Computed values

Q: What does LDA on r2SCAN+rVV10 geometries give for an M-phase (P21/c) HfO2 (-111) film with 6 layers of metal ions and vacuum on both sides (bare, doped with 1 Ta for Hf and 1 N for O per 44 Å² cell, dopants in the outermost cation layer) (remark: not checked against measurements)?
A: The solution energy (taking up monoclinic TaON and giving off monoclinic HfO2) is 0.109 eV per Ta and the change in E_vac(dopant side) − E_vac(far side) due to doping is -0.25 eV.